Within r2SCAN+U, monoclinic UCrF6 (#12) is found to have a ⟨V_Bader⟩(Cr) of 10.0 Å^3, a ⟨V_Bader⟩(U) of 18.2 Å^3 and a ⟨V_Bader⟩(F) of 17.3 Å^3.
Within r2SCAN meta-GGA, tetragonal AgNpSb2 (#129) is found to have a calculated band gap of 0.00 eV.
BaMg6Ga2 (P4/mmm) was studied in r2SCAN meta-GGA, where its Ba-5d N(E_F) per eV per Ba atom equals 0.51, its Ga-4s N(E_F) per eV per Ga atom equals 0.071 and its Ga-4p N(E_F) per eV per Ga atom equals 0.55.
Within r2SCAN+SOC, rhombohedral Pa2O4Se (#166) is found to have a r2SCAN band gap with spin-orbit coupling of 0.63 eV.
thenardite (Na2SO4) (Fddd) was studied in HSE06 hybrid DFT, where its calculated minimum direct band gap equals 7.13 eV and its calculated SOC-corrected band gap equals 7.11 eV.
cubic AmFeSrKO6 (#216) was studied in HSE06 hybrid DFT, where its max abs(m) in Fe atomic spheres equals 3.84 Bohr magnetons, its max abs(m) in Am atomic spheres equals 3.66 Bohr magnetons and its max abs(m) in O atomic spheres equals 0.12 Bohr magnetons.
Within r2SCAN+U, monoclinic CoNa2Cl2F2 (#12) is found to have a magnetization M of 0.43 μB/atom.
Within r2SCAN meta-GGA, orthorhombic Pt6Fe5W (#65) is found to have a nearest-neighbour Fe–Pt distance of 2.70 Å and a nearest-neighbour W–Pt distance of 2.70 Å.